Calculated properties

rhombohedral K3CuC4 (potassium copper carbide) in R-3m
functional: QSGW
lowest direct quasiparticle bandgap at the QSGW level: 6.37 eV

antifluorite K2O in Fm-3m
functional: QSGW
lowest direct quasiparticle bandgap at the QSGW level: 6.08 eV